DFT results

Compound, System, Functional, Remark, Ionization energy without geometry relaxation [eV], Adiabatic ionization energy (AIE) [eV], Adiabatic electron affinity (EA_a) [eV]
gaseous RuCl, name: ruthenium monochloride, B2GP-PLYP-D3(BJ)//ωB97X-D3(BJ), "not checked against measurements; includes a large, rough spin-orbit shift", 8.29, 8.18, 1.40